Computed values

According to r2SCAN meta-GGA, Ca2IrCuN in P4/mmm, tetragonal has a states at the Fermi level of 0.37 per eV per atom.
According to r2SCAN meta-GGA, Sr3Ru4Ge4 in I-43m has a states at the Fermi level of 0.37 per eV per atom.